Sn(NH2)F (P2_1/m) by HSE06+D3 → calculated band gap 2.50 eV
PbGeSe2 (R-3m) by r²SCAN+rVV10 → density 7.18 g/cm³, energy above competing phases 68 meV/atom, cohesive energy 3.53 eV/atom
La3BBi (Pm-3m) by r2SCAN → volume 30.5 Å³ per atom
Ru2ZnSi (Fm-3m) by r2SCAN → density 9.64 g/cm³, energy above competing phases 40 meV/atom, cohesive energy 5.04 eV/atom, states at Fermi level 0.80 per eV per atom
ScGeSi (Cmcm) by r2SCAN → net magnetic moment 0.00 μB per atom
Sr2Cu2Cl (strontium copper chloride) (P-6m2) by r2SCAN → density 4.32 g/cm³, energy above competing phases 21 meV/atom, cohesive energy 3.42 eV/atom, states at Fermi level 0.43 per eV per atom
Au-Cd compound Au3Cd5 (I4/mcm) by r2SCAN → share of sunlight that a flat surface absorbs 20 %, plasmonic quality −ε1/ε2 at 633 nm 1.33, reflectance at 633 nm 82 %, transmittance of daylight through a film 10 nm thick 17 %, contrast of the reflectance between polarisations at 633 nm 2 points, ratio of the second-greatest to the greatest of the three principal plasma energies 0.99
Rb2Cd2Si2O7 (P-31m) by an optimally tuned hybrid (PBE-based, with a spin-orbit correction) → calculated excess of the least direct gap over the band gap, by the optimally tuned hybrid 0.46 eV
KCo2Sb2 (I4/mmm) by r²SCAN+rVV10 → volume 23.4 Å³ per atom
LiAgB2 (R3m) by linear response in r²SCAN → electron-phonon coupling λ in r2SCAN 0.85
MgCuGe (P4/nmm) by r2SCAN → phonon-limited resistivity at 300 K along the best direction 7.67 μΩ cm, ratio of the highest to the lowest resistivity by direction 1.77, phonon-limited resistivity at 77 K by Ziman's formula in r2SCAN 1.36 μΩ cm, rise of the phonon-limited resistivity with temperature at 300 K in r2SCAN 0.36 % per K, Drude lifetime of the electrons at 300 K in r2SCAN 15.2 fs, plasma energy in r2SCAN 6.00 eV
caesium calcium iodide (Cmcm) by r²SCAN+rVV10 → density 4.28 g/cm³, energy above competing phases 7 meV/atom, cohesive energy 3.32 eV/atom [measured: CsCaI3 (Pnma): density 4.1 g/cm³ (single crystal)]
Na4ZnPBr3 (P6_3/mmc), gap: HSE06, wavelength: 589, thickness: 500 by r²SCAN with independent particles and HSE06's gap, at long wavelengths → long-wave refractive index by independent particles 2.04, long-wave birefringence by independent particles 0.269
Pd-Cu-Al compound PdCu4Al2 (R-3m) by r2SCAN → formation energy -0.33 eV per atom
Sb3AsO2S4 (P1) by r²SCAN+D4 → density 4.72 g/cm³, energy above competing phases 36 meV/atom
In3AsTe2Br2 (P3m1) by r²SCAN+rVV10 → volume 34.5 Å³ per atom
Na2GeSeCl2 (P21/m) by r²SCAN+rVV10 (remark: or more) → electron mass in the heaviest direction 50 mₑ, hole mass in the heaviest direction 50 mₑ
2H-stannic sulfide (P-3m1) by r²SCAN+rVV10, averaged at 300 K → mean hole mass 1.16 mₑ
KZrO2 (potassium zirconium oxide) (R-3m) by r²SCAN, for the best-conducting or the mean polarisation → photon energy at which transitions between bands give an ε2 of 1 for the best-conducting or the mean polarisation 1.14 eV, energy of the lowest plasmon for the best-conducting or the mean polarisation 2.47 eV
K-Ag compound KAg (Fm-3m) by r²SCAN+rVV10 → net magnetic moment 0.00 μB per atom
NbGeAs (P4/nmm) by r2SCAN → net magnetic moment 0.00 μB per atom
Li7Mg4Cu7Sb2 (lithium magnesium copper antimonide) (P-3m1) by r2SCAN → volume 16.3 Å³ per atom
Nb-Be compound Nb2Be3 (Fdd2) by r2SCAN → calculated band gap 0.00 eV
NaCaIBr2 (Cmcm) by r²SCAN+rVV10 → mean mass of the heavier carrier 1.02 mₑ, ratio of the heavier carrier's mean mass to the lighter one's 1.19